First-principles data

Ir2Co8Ni [C2/m] by HSE06 -> theoretical energy gap 0.00 eV
NiGeF4 [C2/c] by PBEsol -> theoretical density 4.599 g/cm³, average nearest-neighbour interatomic distance 2.025 Å, a-axis length 6.901 Å, lattice parameter b 10.85 Å, c lattice constant 5.009 Å, angle between the a and c axes of the conventional cell 127.0 deg